Simulation summary

Formula & Symmetry & Functional & net spin moment [μB per atom] \\
\hline
Mg6GeN2Se & P4/mmm & hybrid DFT (HSE06) & 0.00 \\
tetragonal CsCdP & P4/nmm, #129 & r²SCAN+rVV10 & 0.00 \\